Simulation summary

When a Nb interstitial defect (Nb_i) in diamond cubic silicon (Fd-3m) (charge +2, spin 3/2, about Td symmetry, nucleus: Si with 4 Si at 2.34 to 2.36 Å, 4.83 Å from the atom with the most spin, mean of 4 alike) is calculated with r²SCAN on HSE06 geometries (remark: sensitive to the k-mesh; rough, as it's sensitive to the k-mesh; the isotropic part lacks core polarization), the ²⁹Si a_iso is -8.74 MHz and the A_dip(²⁹Si) (A∥ = A_iso + 2A_dip) is -1.41 MHz.
When the gas-phase dissociation MoF2Cl2⁻ → MoF2Cl⁻ + Cl is calculated with ωB97M-V//ωB97X-D3(BJ) (remark: not checked against measurements), the 0 K dissociation energy is 4.27 eV.